Simulation summary

hydroxylated monoclinic HfO2(-111), with 2.3 terminal OH and 2.3 bridging OH per nm², tricarbonyl(trimethylenemethane)ruthenium adsorbed, 1.31 nm² cell | transition-state theory on HSE06-D3(BJ)//r2SCAN+rVV10 (remark: not checked against measurements) | Arrhenius activation energy of molecular desorption (250 °C) 0.82 eV | log10 of the rate constant of molecular desorption in s⁻¹ (150 °C) 8.0 | log10 of the rate constant of molecular desorption in s⁻¹ (250 °C) 9.9 | log10 of the rate constant of molecular desorption in s⁻¹ (350 °C) 11.2 | log10 of the rate constant of molecular desorption in s⁻¹ (450 °C) 12.1